Calculated properties

r2SCAN with semicore states run on low-density amorphous InGaZnO₄ (5.53 g/cm³), In atom (bonded to 6 O at 2.09 to 2.41 Å), undefected host, quenched structure no. 4 (remark: such values missed their lab check, which had only other elements; a learned potential made the glass) finished: ¹¹⁵In quadrupole coupling C_Q (eQV_zz/h) = -161 MHz